amorphous InGaZnO4 with a low mass density of 4.75 g cm⁻³, O atom (bonded to 1 In, 1 Ga and 1 Zn; 2.00 Å from the defect) at interstitial H (charge +1; as a hydroxyl; nearest metals In at 2.6 Å, In at 2.6 Å, Zn at 2.8 Å, In at 2.8 Å and Zn at 3.0 Å) | r²SCAN (remark: such values missed their lab check; a learned potential made the glass) | NQCC C_Q for ¹⁷O: 3.88 MHz | electric field gradient asymmetry parameter: 0.33